RbNaPbF6 (space group P312) by r2SCAN shifted to the HSE06 gap -> lowest photon energy with direct absorption coefficient α_dir ≥ 1 μm⁻¹ 6.06 eV, theoretical absorption threshold measured from the band-gap energy 0.22 eV, lowest photon energy with direct absorption coefficient α_dir ≥ 10 μm⁻¹ 6.29 eV, direct-transition absorption coefficient α(589 nm) 0.00 per μm, ideal solar cell efficiency for a 0.5 μm thick absorber with direct absorption only 0.0 %
NaAlF₅ (space group C2/c, No. 15) by r2SCAN -> first-neighbor distance r(Al–F) 1.77 Å, first-neighbor distance r(Na–F) 2.25 Å
CaLaY₂Te₄ (space group P2/m, No. 10) by r2SCAN+rVV10 -> G 29.5 GPa, tensile modulus 75.8 GPa, Poisson ratio (ν) 0.29, density 5.86 g/cm³, bulk modulus 59.2 GPa, elastic anisotropy (universal index) 3.1
Rb₂LaNpSe₄ (space group P2/m, No. 10) by r2SCAN+rVV10 -> total magnetic moment per atom 0.00 μB per atom
KSrScBr₆ (space group P3̄1c, No. 163) by r2SCAN+rVV10 -> ΔEf -2.10 eV/atom
C₇H₅ON (space group P1̄, No. 2) by r2SCAN+rVV10 -> 2p-projected electron count per N site in the occupied bands 3.5, barycentre of the filled part of the N 2p band referenced to the valence band edge Ev -3.63 eV
Na₂MoF₅ (space group C2/c, No. 15) by r2SCAN+U -> theoretical smallest direct gap 3.96 eV
YCoIn₄Ga (space group P4/mmm, No. 123) by r2SCAN -> yttrium electric field gradient (Vzz) 0.26 ×10²¹ V/m², Y quadrupolar asymmetry parameter ηQ 0.00, cobalt electric field gradient (Vzz) 1.03 ×10²¹ V/m², Co quadrupolar asymmetry parameter ηQ 0.00, Co quadrupolar coupling magnitude 10.4 MHz, highest-frequency Co NQR line 2.24 MHz